Calculated properties

| crystal | symmetry | method | result |
|---|---|---|---|
| GaZn$_2$AgSc$_4$ | R-3m, No. 166 | DFT-r2SCAN | field gradient Vzz (Ga) -0.54 ×10²¹ V/m²; field gradient's asymmetry (Ga) 0.00; quadrupole coupling size (Ga) 2.24 MHz; highest NQR line (Ga) 1.12 MHz |
| IrNiLaGe$_2$ | P4/nmm, No. 129 | DFT-r2SCAN | field gradient Vzz (La) -0.95 ×10²¹ V/m²; field gradient's asymmetry (La) 0.00; quadrupole coupling size (La) 4.73 MHz; highest NQR line (La) 1.01 MHz; field gradient Vzz (Ni) -1.82 ×10²¹ V/m²; field gradient's asymmetry (Ni) 0.00 |
| CuIr$_6$Ti$_5$ | Immm, No. 71 | DFT-r2SCAN | field gradient Vzz (Cu) 0.21 ×10²¹ V/m²; field gradient's asymmetry (Cu) 0.33; quadrupole coupling size (Cu) 1.11 MHz; highest NQR line (Cu) 0.565 MHz |
| Ni2AuIn | I-4m2 | DFT-r2SCAN | field gradient Vzz (In) -0.71 ×10²¹ V/m²; field gradient's asymmetry (In) 0.00; quadrupole coupling size (In) 13.2 MHz; highest NQR line (In) 2.20 MHz |
| Ga$_{12}$Rh$_6$Sr | R-3m, No. 166 | DFT-r2SCAN | field gradient Vzz (Sr) -0.45 ×10²¹ V/m²; field gradient's asymmetry (Sr) 0.00; quadrupole coupling size (Sr) 3.31 MHz; highest NQR line (Sr) 0.552 MHz; field gradient Vzz (Rh) -2.62 ×10²¹ V/m²; field gradient's asymmetry (Rh) 0.89 |
| In$_4$Mg$_3$Ca | P4/mmm, No. 123 | DFT-r2SCAN | field gradient Vzz (Ca) -0.23 ×10²¹ V/m²; field gradient's asymmetry (Ca) 0.00; quadrupole coupling size (Ca) 0.228 MHz; highest NQR line (Ca) 0.049 MHz; field gradient Vzz (In) 2.29 ×10²¹ V/m²; field gradient's asymmetry (In) 0.54 |
| GaNaCl$_2$F$_2$ | Cmcm, No. 63 | DFT-r2SCAN | field gradient Vzz (Na) -1.19 ×10²¹ V/m²; field gradient's asymmetry (Na) 0.43; quadrupole coupling size (Na) 2.98 MHz; highest NQR line (Na) 1.54 MHz; field gradient Vzz (Ga) -2.81 ×10²¹ V/m²; field gradient's asymmetry (Ga) 0.79 |
| SnPd$_2$LaSb | P4/nmm, No. 129 | DFT-r2SCAN | field gradient Vzz (Sb) -18.9 ×10²¹ V/m²; field gradient's asymmetry (Sb) 0.00; quadrupole coupling size (Sb) 248 MHz; highest NQR line (Sb) 74.3 MHz |